gas-phase reaction SiH3F → SiH2 + HF
functional: ωB97M-V//PBE0-D3(BJ)
remark: not checked against measurements
activation enthalpy at 298 K (one step): 358.5 kJ/mol
Gibbs energy of activation at 298 K and 1 bar (one step): 354 kJ/mol
Gibbs energy of activation at 500 K and 1 bar (one step): 351 kJ/mol
Gibbs energy of activation at 700 K and 1 bar (one step): 347 kJ/mol

O_i defect in amorphous In-Ga oxide, cation ratio In:Ga = 2:1, site relaxing to an O–O peroxide dimer in the 0 charge state, with neighbors Ga at 2.07 Å and In at 2.31 and 2.55 Å on one end, In at 2.14 and 2.19 Å on the other
functional: HISS
remark: a learned potential made the glass; not checked against measurements, and a related check on crystals missed; one site in one model
transition level below conduction band (0/-2): 1.13 eV
transition level above valence band (0/-2): 2.27 eV

an adlayer of CH2CHCH2 on Al/Co-terminated CoAl(110), 0.91 nm² cell
functional: RPBE//rev-vdW-DF2
remark: not checked against measurements; lies above a mixture of thinner and denser layers in rev-vdW-DF2
mean formation energy per adsorbate (5.5 per nm², against CH4(g) and H2(g)): 4.05 eV

t-Hf0.5Zr0.5O2:Ca (P42/nmc) with 3.12% Ca on the cation sublattice and 1.56% charge-compensating V_O on the O sublattice, epitaxially strained to the (111) plane of the polar phase at -3% biaxial strain, in its own lowest-energy orientation, single Zr16Hf15CaO63 SQS
functional: r2SCAN+rVV10
remark: the tetragonal cell is distorted, and is tetragonal only on average
effective coordination number of O: 3.2
mean bond length of O: 2.128 Å

single lanthanum atom adsorbed on the silicon-terminated (101) face of LaSi2 in the ThSi2 structure, surface reconstruction not considered
functional: PBEsol + transition-state theory with r2SCAN vibrations
remark: the same calculation in r2SCAN missed its lab check on pure metals' adatoms; its lowest form is Si vacancy plus Si adatom plus La adatom; a lower path may exist; a lower form of the defect may exist; another, rearranged cut of this plane is lower; this ideal face wouldn't be stable in equilibrium
log10 of the defect's own diffusion coefficient in cm²/s at 300 °C (across [010]): -23.4
log10 of the surface mass-transport diffusivity δD in cm³/s at 100 °C (across [010], stoichiometric crystal): -45.6
log10 of the surface mass-transport diffusivity δD in cm³/s at 300 °C (across [010], stoichiometric crystal): -33.0
log10 of the surface mass-transport diffusivity δD in cm³/s at 400 °C (across [010], stoichiometric crystal): -29.4

gas-phase dissociation GeMeF2⁺ → GeF2⁺ + CH3
functional: ωB97M-V//ωB97X-D3(BJ)
remark: not checked against measurements
dissociation energy at 0 K: 4.23 eV

gaseous Mo(CNMe)⁺, sextet, cation of: (methyl isocyanide)molybdenum
functional: ωB97X-D3(BJ)
Hirshfeld charge on the Mo atom: 0.69 e
Hirshfeld charge on the methyl isocyanide ligand: 0.31 e
Hirshfeld spin population on the Mo atom: 4.78
Hirshfeld spin population on the methyl isocyanide ligand: 0.22

zinc-blende GaAs (space group F-43m, cubic), La substituting for Ga (La_Ga), charge q = 0, with off-site relaxation of La
functional: HSE06
remark: from a small supercell, whose images affect the defect strongly; rough, as an atom is too loosely held to be harmonic
stretching force constant between La and As (the 3 nearest As among the neighbors of La and of its starting site): 7.9 eV/Å²
stretching force constant between La and As (the 4th nearest As among the neighbors of La and of its starting site): 2.1 eV/Å²

Cl/Si(100)-(2×1) with Cl-Si-Si-Cl dimers, etch step (*Si)2(*SiCl)SiCl + CF2(g) → (*Si)2SiCl-CF2-*SiCl (CF2 inserting into the Si-Si dimer bond), in-plane cell area of 1.18 nm²
functional: r2SCAN+rVV10
zero-point correction to the adsorption energy before reaction: 0.02 eV
zero-point correction to the reaction energy (from the separated reactants to the product): 0.10 eV

the gas-phase dissociative electron attachment e⁻ + Ti(NMe2)2(OH)2 → Ti(NMe2)2(OH)⁻ + OH
functional: PBE0-D3(BJ)//ωB97X-D3(BJ)
remark: not checked against measurements; a ground state's spin is unsure
thermochemical threshold energy at 0 K: 4.75 eV

amorphous In-Ga-Zn-O (In:Ga:Zn = 1:3:2), O atom (bonded to 2 Ga and 1 Zn; 2.69 Å from the defect) at an O vacancy holding one H (charge -1; as H on metal; the missing O was bonded to 1 In and 3 Ga; nearest metals Ga at 1.8 Å, Ga at 2.2 Å, In at 2.2 Å, Ga at 2.4 Å and Ga at 3.0 Å)
functional: r²SCAN
remark: not checked against measurements; a learned potential made the glass; metals trap two of the electrons, and in HSE06 such forms are almost never as stable as charge +1; includes a lasting rearrangement of the glass; without the cell's charged background, about 0.2 eV higher per unit of positive charge; with the core hole its sign may differ
initial-state O 1s binding-energy shift (relative to its element's mean in the defect-free film): 0.35 eV
initial-state O 1s binding-energy shift (relative to the same atom without the defect): -0.29 eV

a Si dangling bond (backed by three C) near the interface of SiO2 on the polar faces of 4H-SiC, 0.8 Å into the 4H-SiC from interface 1, the Si face, (0001), of 4H-SiC against SiO2, total charge 0, reaction: Si-H + NH3 → Si-NH2 + H2
functional: HSE06 + transition-state theory with a kT/h prefactor
remark: one path at one site in one model; the bonds that change differ from those named; more than one step, with one saddle converged; not checked against measurements
log10 of the zero-point-corrected forward rate per second (at 125 °C): -10.5
log10 of the zero-point-corrected forward rate per second (at 400 °C): -0.7
log10 of the zero-point-corrected reverse rate per second (at 125 °C): -10.8
log10 of the zero-point-corrected reverse rate per second (at 400 °C): -0.9

SiBr_ads + H_ads -> HBr_ads + Si_ads on TaSi2(10-12) (Si-terminated)
functional: harmonic transition-state theory on optB88-vdW//rev-vdW-DF2
remark: the same calculation in rev-vdW-DF2 missed its lab check on barriers; the surface itself rearranges; an earlier saddle may be higher
log10 of the forward rate constant in s⁻¹ (200 °C, per site at unit coverages): -4.8
log10 of the forward rate constant in s⁻¹ (300 °C, per site at unit coverages): -1.7
log10 of the forward rate constant in s⁻¹ (400 °C, per site at unit coverages): 0.5
log10 of the backward rate constant in s⁻¹ (300 °C, per site at unit coverages): 8.5

dissociation of adsorbed CCCC into adsorbed CCC and adsorbed atomic carbon on the Si-terminated (111) surface of C54 TiSi2
functional: optB88-vdW//rev-vdW-DF2
remark: the same calculation in rev-vdW-DF2 missed its lab check; the surface itself rearranges
activation barrier from the adsorbed reactant: 1.17 eV

periclase (MgO), P substituting for O (P_O), spin-polarized, total moment 0 μB at charge state +5 and 1 μB at charge state +4
functional: r2SCAN + one-dimensional multiphonon theory with HSE06 coupling
remark: it has rearranged away from the named sites; one charge is never the lowest (negative U); an unsure charge correction; the carrier changes its orbital on the way; one vibration describes it poorly; from an extrapolated curve; other routes probably dominate; depends on where the coupling is taken; such values missed their lab check badly, and real capture can be far faster
direct multiphonon capture cross-section at 300 K (electron capture at charge +5): 2.2e-22 cm²

amorphous In-Zn oxide (In:Zn = 1:3), Zn atom (bonded to 4 O; 3.31 Å from the defect) at interstitial H (charge -1; as H on metal; nearest metals Zn at 1.7 Å, Zn at 1.8 Å, Zn at 2.5 Å, Zn at 2.6 Å and Zn at 3.0 Å)
functional: LAK on r2SCAN geometries
remark: such values missed their lab check; a learned potential made the glass; usually not the lowest form at this charge; includes a lasting rearrangement of the glass
quadrupole coupling C_Q of ⁶⁷Zn: 26.0 MHz

the gas-phase reaction In(dmap)3 → In(dmap)2 + dmap, dmap: 1-dimethylamino-2-propoxo
functional: ωB97M-V//PBE0-D3(BJ)
remark: not checked against measurements
bond dissociation enthalpy at 298 K: 355.1 kJ/mol
Gibbs energy of reaction at 298 K and 1 bar: 287 kJ/mol
Gibbs energy of reaction at 500 K and 1 bar: 239 kJ/mol
Gibbs energy of reaction at 700 K and 1 bar: 191 kJ/mol

antimony-doped Hf0.5Zr0.5O2 in the polar Pca2_1 phase, Sb on 18.8% of cation sites with compensating V_O on 4.69% of O sites, relaxed lattice parameters and positions (zero stress), one Hf13Zr13Sb6O61 SQS, no configurational averaging
functional: r2SCAN+rVV10
volume per cation site: 34.66 Å³
mean polar displacement of the anions from their fluorite sites: 0.238 Å

Si32P4O74 supercell representing PSG with Si/P = 8, one Ne atom, bottleneck of one cell, ring = 6 Si + 6 O, d(bottleneck center–nearest atom) = 2.25 Å in the unperturbed host, guest–host d_min = 2.46 Å for Ne···O
functional: transition-state theory on r2SCAN+rVV10
remark: not checked against measurements; the glass is a bond-switching model; the top is approximate, as no saddle converged; uncertain by an order of magnitude or more; a real film may be far more permeable
log10 of the permeability in mol/(m s Pa) (that cell's, dilute gas, 25 °C): -22.2
log10 of the permeability in mol/(m s Pa) (that cell's, dilute gas, 200 °C): -19.2
log10 of the permeability in mol/(m s Pa) (that cell's, dilute gas, 400 °C): -17.6
log10 of the permeability in mol/(m s Pa) (that cell's, dilute gas, 900 °C): -16.0

loss of one H atom from adsorbed CH3OH to the Mo(110) surface, leaving CH3O* and H*, at a fluorine precoverage of 10.7 atoms per nm², A = 1.12 nm²
functional: harmonic transition-state theory on r2SCAN+rVV10//rev-vdW-DF2
remark: the same calculation in rev-vdW-DF2 missed its lab check on clean surfaces' barriers; the layer has a lower arrangement that the search missed; the barrier may be too high, as the path starts above the reactants' lowest state; counts from the reactant's rearranged layer; the top may be too high, as its layer is in a higher form than the reactant's; any barrier to entering the layer is left out
log10 of the reaction probability per collision from the gas (300 °C, if the layer doesn't block it): 0.0

Al(N,N'-dimethylacetamidinate)(CH3)2 fragment on Al/Rh-terminated RhAl(110), Me-amd: N,N'-dimethylacetamidinate
functional: optB88-vdW//rev-vdW-DF2
remark: the same calculation in rev-vdW-DF2 missed its lab check on binding energies
harmonic free energy of adsorption at 10 Pa (200 °C): -0.02 eV
harmonic free energy of adsorption at 10 Pa (300 °C): 0.32 eV
harmonic free energy of adsorption at 10 Pa (400 °C): 0.67 eV

amorphous HfSiO4, one Ar atom, at one cell's lowest site, centred 2.76 Å from the nearest atom of the undisturbed glass, closest contact Ar to O 2.81 Å
functional: PBE0-D3(BJ) on r2SCAN+rVV10 geometries
remark: not checked against measurements; a learned potential made the glass
solution energy (from the free gas, negative if bound): 0.05 eV

rutile TiO2 with 1 Ba for Ti and 2 F for O in 16 formula units, lowest arrangement found, stress-free, space group P1, the ideal rutile cell's axes a ≤ b, single domain at 0 K and fixed strain
functional: PBEsol
remark: the same calculation in r2SCAN+rVV10 missed its lab check; the rutile cell is partly reconstructed; the rutile cell can't hold a distortion that may lower it; the cell is polar, so this may be a frozen ferroelectric's response; undoped rutile TiO2 comes out much too soft
permittivity between fields of ±1 MV/cm (along c): 181
polarization induced by 1 MV/cm (along c, in the stiffer sense): 15.65 μC/cm²
energy density stored at 1 MV/cm (along c, in the stiffer sense): 7.55 J/cm³
polarization induced by 1 MV/cm (along c, in the softer sense): 16.14 μC/cm²
energy density stored at 1 MV/cm (along c, in the softer sense): 8.17 J/cm³

amorphous Ga-Zn mixed oxide with a molar Ga-to-Zn ratio of 1:1, O atom (neighbours Ga at 1.90 Å (which has 4 O), Zn at 1.96 Å (3 O), Zn at 1.99 Å (3 O), Zn at 2.00 Å (4 O); 2.55 Å from the defect) at an O vacancy (charge +1; the missing O was bonded to 1 Ga and 3 Zn; nearest metals Zn at 1.9 Å, Zn at 1.9 Å, Ga at 2.0 Å, Zn at 2.1 Å and Zn at 3.7 Å)
functional: HSE06 on r2SCAN geometries
remark: a learned potential made the glass; this form is never the stable one in HSE06
net s spin on the atom (in its PAW sphere): 0.007 electrons
net p spin on the atom (in its PAW sphere): 0.049 electrons